{"compound": "half-Heusler YAuSn", "space_group": "F-43m", "method": "DFT (r2SCAN)", "electron effective mass m* [mₑ]": 0.39}
{"compound": "Sr2MgMoO6", "space_group": "I4/m", "method": "DFT (r2SCAN)", "electron effective mass m* [mₑ]": 1.30}
{"compound": "RbNdW2O8", "space_group": "C2/c", "method": "DFT (r2SCAN)", "electron effective mass m* [mₑ]": 4.30}
{"compound": "pyrochroite Mn(OH)2", "space_group": "P-3m1", "method": "r2SCAN+U+rVV10", "electron effective mass m* [mₑ]": 0.42}
{"compound": "C₁₁H₁₅FN₂O₅", "space_group": "C2, monoclinic", "method": "r2SCAN+rVV10", "electron effective mass m* [mₑ]": 12.00}
{"compound": "C₁₀H₉N₃O₄", "space_group": "P-1, triclinic", "method": "r2SCAN+rVV10", "electron effective mass m* [mₑ]": 6.30}
{"compound": "RhFeZnO₄", "space_group": "Imma, orthorhombic", "method": "r2SCAN+U", "electron effective mass m* [mₑ]": 3.30}
{"compound": "Pt₂PdFeO₆", "space_group": "Cmmm, orthorhombic", "method": "r2SCAN+U", "electron effective mass m* [mₑ]": 2.60}
{"compound": "OsRbOCl₄", "space_group": "C2/m, monoclinic", "method": "r2SCAN+rVV10", "electron effective mass m* [mₑ]": 7.20}
{"compound": "NaSb₃O₄Br₂", "space_group": "Amm2, orthorhombic", "method": "DFT (r2SCAN)", "electron effective mass m* [mₑ]": 0.60}
{"compound": "AgMn3(H2AsO4)(AsO4)2", "space_group": "C2/c", "method": "r2SCAN+U", "electron effective mass m* [mₑ]": 0.41}
{"compound": "IrNaCs₂F₆", "space_group": "R-3m, rhombohedral", "method": "DFT (r2SCAN)", "electron effective mass m* [mₑ]": 9.70}
{"compound": "MgAl2(AsO4)2(OH)2·8H2O", "space_group": "P-1", "method": "DFT (r2SCAN)", "electron effective mass m* [mₑ]": 0.52}
{"compound": "PaLiNa₂Se₄", "space_group": "P2/m, monoclinic", "method": "r2SCAN+rVV10", "electron effective mass m* [mₑ]": 9.60}
{"compound": "AcNa₃O₃", "space_group": "Pm-3m, cubic", "method": "DFT (r2SCAN)", "electron effective mass m* [mₑ]": 0.41}
{"compound": "MgTi2O4", "space_group": "I41/a", "method": "r2SCAN+U", "electron effective mass m* [mₑ]": 1.30}
{"compound": "Rb₂CsGe₂Cl₇", "space_group": "C2/m, monoclinic", "method": "r2SCAN+rVV10", "electron effective mass m* [mₑ]": 0.43}
{"compound": "FeC4PH12Br4", "space_group": "F-43m", "method": "r2SCAN+rVV10", "electron effective mass m* [mₑ]": 20.00}
{"compound": "InScNa₂O₄", "space_group": "P2/m, monoclinic", "method": "DFT (r2SCAN)", "electron effective mass m* [mₑ]": 0.38}
{"compound": "wolframite indium orthoniobate", "method": "DFT (r2SCAN)", "electron effective mass m* [mₑ]": 1.60}
{"compound": "RhLiCs₂H₆", "space_group": "P-3m1, trigonal", "method": "DFT (r2SCAN)", "electron effective mass m* [mₑ]": 0.82}
{"compound": "Rb2VI2Cl4", "space_group": "I4/mmm", "method": "r2SCAN+U+rVV10", "electron effective mass m* [mₑ]": 2.70}
{"compound": "InGa2AlO6", "space_group": "C2/c", "method": "DFT (r2SCAN)", "electron effective mass m* [mₑ]": 0.30}
{"compound": "MoNbCa₂O₆", "space_group": "C2/m, monoclinic", "method": "r2SCAN+U", "electron effective mass m* [mₑ]": 0.95}